DFT results

Calculations on GeSeS [No. 14] with r²SCAN yield a clamped-ion permittivity ε_∞ computed with the r2SCAN functional of 5.56.
Calculations on Ca2YB2N4Cl [P-3m1] with r²SCAN yield a clamped-ion permittivity ε_∞ computed with the r2SCAN functional of 3.69.